{"formula": "Be4ThO6", "sg": "I-42m", "xc": "r2SCAN meta-GGA", "computed band gap [eV]": 4.56}
{"formula": "Bi2Mg10Te7", "sg": "Imm2", "xc": "r²SCAN+rVV10", "formation enthalpy [eV per atom]": -0.80}
{"formula": "MgZnAl2GeTe3", "sg": "Pc", "case": "carriers: holes", "xc": "HSE06 hybrid DFT", "smallest eigenvalue of the HSE06 hole effective mass tensor [mₑ]": 0.23, "maximum effective mass of holes over all directions with the HSE06 hybrid functional [mₑ]": 2.42, "assured valence-band density of states effective mass at the HSE06 level [mₑ]": 0.47, "valence-band N_v*K* at the HSE06 level": 1.3, "assured valence-band Fermi surface complexity factor N_v*K* from HSE06": 1.3, "minimum vertical separation between the two highest valence bands near the VBM (HSE06) [eV]": 0.15}
{"formula": "TaPt", "sg": "Pmma", "case": "(111) surface", "xc": "r2SCAN meta-GGA", "WF [eV]": 4.56}
{"formula": "Ba2HfTiS6", "sg": "P3m1", "xc": "r²SCAN+rVV10", "net magnetic moment μ [Bohr magnetons per atom]": 0.00}
{"formula": "SrAs2O6", "sg": "P-31m", "xc": "HSE06 hybrid DFT", "cell volume per atom [Å³/atom]": 12.4}
{"formula": "CuZnRhO3", "sg": "R3m", "case": "(0001) face", "xc": "r2SCAN meta-GGA", "remark": "may be polar", "surface formation energy [J/m²]": 1.73}
{"formula": "PbHg10RuSe4S8", "sg": "P1", "xc": "r²SCAN+rVV10", "cell volume per atom [Å³/atom]": 23.6}